Within PBEsol, interstitial Al in zinc-blende InAs (F-43m) (charge +3) is found to have an Al–As distance to the 4 nearest As neighbors of 2.56 Å and an Al–In distance to the 6 nearest In neighbors of 3.23 Å.